Computed values

Within DFT (PBEsol), Y2AlSi2 [Immm] is found to have a density of states within about 0.2 eV of the Fermi level of 0.486 states/eV per atom, a Drude plasma energy (mean over directions) of 3.951 eV and a resistivity times mean free path, ρλ (mean over directions) of 16.51 10⁻¹⁶ Ω m².

Within r2SCAN meta-GGA, Co2AgGa2 [P-3m1] is found to have a density of states within about 0.2 eV of the Fermi level of 0.688 states/eV per atom, a spin polarisation near the Fermi level of -45.74 % and a largest spin moment on one atom of 1.453 μB.

Ga<sub>2</sub>AlP<sub>2</sub>As [P-3m1] (in the In<sub>2</sub>AlP<sub>2</sub>As lattice) was studied in HSE06 hybrid DFT, where its density of states within about 0.2 eV of the Fermi level equals 0.326 states/eV per atom.

Within r2SCAN meta-GGA, Y3Pt2Ga [P4/mmm] is found to have a density of states within about 0.2 eV of the Fermi level of 0.537 states/eV per atom.